First-principles data

Task: estimate the r²SCAN+rVV10 result for Ca3La2Co6 (R-3m).
Answer: heat of formation 0.05 eV atom⁻¹

Q: What does r²SCAN+rVV10 give for Al2 Mg1 S2 Te2 (C2)?
A: The heat of formation is -1.00 eV atom⁻¹.

Q: What does DFT-r2SCAN give for B8 Pb2 Zr5 (P-3m1)?
A: The heat of formation is -0.85 eV atom⁻¹.

Q: What does HSEsol give for In16 S16 Se7 Tl1 (Pmm2)?
A: The heat of formation is -0.59 eV atom⁻¹.

Q: What does DFT-r2SCAN give for Nb2 O6 Ta1 (P42/mnm)?
A: The heat of formation is -2.81 eV atom⁻¹.

Q: What does DFT-r2SCAN give for Bi1 V2 W3 (I4/mmm)?
A: The heat of formation is 0.00 eV atom⁻¹.

Q: What does DFT-r2SCAN give for La2 Mo1 N6 W1 (Pc)?
A: The heat of formation is -1.13 eV atom⁻¹.

Q: What does r²SCAN+rVV10 give for Na4BeC12H4(BH4) (P3m1)?
A: The heat of formation is -0.12 eV atom⁻¹.

Task: estimate the DFT-HSE06 result for Hf1 Mo3 O8 (P3m1).
Answer: heat of formation -2.32 eV atom⁻¹

Task: estimate the DFT-r2SCAN result for Fe8 Ga1 (I4/mmm).
Answer: heat of formation -0.04 eV atom⁻¹

Task: estimate the r²SCAN+rVV10 result for C13 Co4 Ge1 O13 (P-1).
Answer: heat of formation -0.64 eV atom⁻¹

Q: What does DFT-r2SCAN give for PrAlO3 (Pbcm)?
A: The heat of formation is -3.36 eV atom⁻¹.